{"compound": "bixbyite indium oxide", "system": "(Mo_In–O_i) defect complex, defect charge +1, C1 point symmetry", "method": "HSE06 at r2SCAN's lattice", "O–Mo bond length at the defect [angstrom]": 1.765}